RbK4Li2Te2 (Pnma) by a learned potential, on a structure that the potential relaxed and DFT didn't -> volume of the MLFF-optimized structure without DFT optimization 42.77 Å3/atom, formation energy from a machine-learning potential on its own relaxed structure without DFT relaxation -0.798 eV per atom, energy relative to competing phases from a machine-learning potential, on a geometry optimized with the potential but not with DFT 40 meV/atom
Sr2Te5Br2 (Cmcm) by a learned potential, on a structure that the potential relaxed and DFT didn't -> volume of the MLFF-optimized structure without DFT optimization 30.96 Å3/atom, formation energy from a machine-learning potential on its own relaxed structure without DFT relaxation -1.201 eV per atom, energy relative to competing phases from a machine-learning potential, on a geometry optimized with the potential but not with DFT 68 meV/atom
Sc5O4 (I4/m) by a learned potential, on a structure that the potential relaxed and DFT didn't -> volume of the MLFF-optimized structure without DFT optimization 12.17 Å3/atom, formation energy from a machine-learning potential on its own relaxed structure without DFT relaxation -2.808 eV per atom, energy relative to competing phases from a machine-learning potential, on a geometry optimized with the potential but not with DFT 134 meV/atom
Re2GaGe2 (I4/mmm) by a learned potential, on a structure that the potential relaxed and DFT didn't -> volume of the MLFF-optimized structure without DFT optimization 14.39 Å3/atom, formation energy from a machine-learning potential on its own relaxed structure without DFT relaxation 0.093 eV per atom, energy relative to competing phases from a machine-learning potential, on a geometry optimized with the potential but not with DFT 158 meV/atom
Li5C18As (P-6m2) by a learned potential, on a structure that the potential relaxed and DFT didn't -> volume of the MLFF-optimized structure without DFT optimization 9.97 Å3/atom, formation energy from a machine-learning potential on its own relaxed structure without DFT relaxation -0.111 eV per atom, energy relative to competing phases from a machine-learning potential, on a geometry optimized with the potential but not with DFT 50 meV/atom
Li3Pd2 (P63/mmc) by a learned potential, on a structure that the potential relaxed and DFT didn't -> volume of the MLFF-optimized structure without DFT optimization 14.41 Å3/atom, formation energy from a machine-learning potential on its own relaxed structure without DFT relaxation -0.310 eV per atom, energy relative to competing phases from a machine-learning potential, on a geometry optimized with the potential but not with DFT 59 meV/atom
DyBiO3 (R-3) by a learned potential, on a structure that the potential relaxed and DFT didn't -> volume of the MLFF-optimized structure without DFT optimization 16.88 Å3/atom, formation energy from a machine-learning potential on its own relaxed structure without DFT relaxation -2.458 eV per atom, energy relative to competing phases from a machine-learning potential, on a geometry optimized with the potential but not with DFT 79 meV/atom
CaMo2O4 (P-1) by a learned potential, on a structure that the potential relaxed and DFT didn't -> volume of the MLFF-optimized structure without DFT optimization 12.01 Å3/atom, formation energy from a machine-learning potential on its own relaxed structure without DFT relaxation -2.354 eV per atom, energy relative to competing phases from a machine-learning potential, on a geometry optimized with the potential but not with DFT -16 meV/atom